Formula; Space group; System; Theory; Remark; Axial ⁹¹Zr hyperfine coupling b (A∥ = a + 2b) [MHz]
monoclinic ZrO2; P21/c; F on O's site next to Sr on Zr's site, charge 0, spin 1/2, on the O site with 3 Zr at a mean 2.09 Å, about C1 symmetry, nucleus: Zr with 7 O at 2.04 to 2.31 Å, 3.94 Å from the atom with the most spin; r²SCAN on HSE06 geometries; "this charge is never the stable one; the isotropic part lacks core polarization; in a test radical the isotropic part was over 25% off the all-electron value"; -4.16
HfO4Zr; Pc; substitutional W impurity at the Hf site neighboring a substitutional Y impurity at the Zr site, polar orthorhombic phase, Hf and Zr in alternate (001) planes, charge -1, spin 1, about C1 symmetry, nucleus: Zr with 7 O at 2.04 to 2.25 Å, 3.44 Å from the atom with the most spin; DFT-HSE06; "hardly checked against measurements for such a metal; the isotropic part lacks core polarization"; -0.34